First-principles data

SevenNet-0 (machine-learned potential) predicts that Pt1 V5 (Cmmm, no. 65) has a bulk modulus B of 224 GPa.

PBEsol predicts that C4 Ge3 Ti1 (P3m1, no. 156) has a bulk modulus B of 178 GPa.

HISS+SOC gives Ga4 Ge1 Sb2 Te1 (I-42m, no. 121) a bulk modulus B of 58 GPa.

HSE06 gives As3 Cs4 P1 Si2 (Cm, no. 8) a bulk modulus B of 16 GPa.

PBEsol predicts that Hf1 In3 Nb2 Ti6 (Cmmm, no. 65) has a bulk modulus B of 115 GPa.

vdW-DF2 gives Cs1 In1 S2 (R-3m, no. 166) a bulk modulus B of 37 GPa.

GFN1-xTB (tight binding) predicts that Ag7Al (Fm-3m) has a bulk modulus B of 105 GPa.

PBEsol predicts that Ir1 N2 Rh1 Sr2 (Pmmm, no. 47) has a bulk modulus B of 114 GPa.

MACE-MPA-0 (machine-learned potential) predicts that RbKBaSrI6 (R3) has a bulk modulus B of 13 GPa.

PBEsol predicts that Cd1 Mg3 O2 S2 (C2, no. 5) has a bulk modulus B of 81 GPa.

SevenNet-0 (machine-learned potential) gives BeCd3SeTe3 (R3m) a bulk modulus B of 40 GPa.

PBEsol gives Ba2Ti3MnAs4O2 (Fmmm) a bulk modulus B of 78 GPa.